An In atom (neighbours O at 2.05, 2.09, 2.10 and 2.16 Å; H at 2.25 Å; nearest metal Ga at 3.23 Å; 2.25 Å from the defect) at an O vacancy holding one H (charge 0; as H on metal; the missing O was bonded to 2 In and 1 Ga; nearest metals Ga at 1.6 Å, In at 2.3 Å, In at 3.2 Å, Ga at 3.3 Å and In at 3.6 Å) in low-density a-InGaZnO4 (ρ = 4.75 g/cm³) was studied in r²SCAN (remark: not checked against measurements; a learned potential made the glass; this method's Ga and In couplings were 30 to 70% too small in two measured radicals; the isotropic part lacks core polarization; this form is never the stable one in HSE06), where its isotropic hyperfine constant A_iso of ¹¹⁵In equals 318 MHz, its principal ¹¹⁵In hyperfine coupling constant of least magnitude equals 311 MHz, its ¹¹⁵In hyperfine coupling tensor principal component (intermediate in magnitude) equals 312 MHz and its largest-magnitude principal value of the ¹¹⁵In hyperfine tensor equals 332 MHz.
A C atom (in C4H10OSi; bonded to 3 H and O) of the adsorbed product of the step O-H* + O-Si(nPr)(OMe)2* → (O)2Si(nPr)(OMe)* + MeOH (earlier: Si(nPr)(OMe)3 binds at O-H and loses OMe as MeOH) on OH-terminated amorphous SiO2 (4.1 OH nm⁻²) (coverage 0.69 per nm²) was studied in HSE06 ΔSCF on r2SCAN+rVV10 geometries (remark: its lab check passed, but had no case like this; one small patch, and a learned potential made the glass; the surface is metastable, as it has a lower form; the product may have lower forms), where its C 1s XPS peak position on a binding-energy scale zeroed at the adsorbate-free surface's vacuum level and calibrated with one measured line equals 292.52 eV.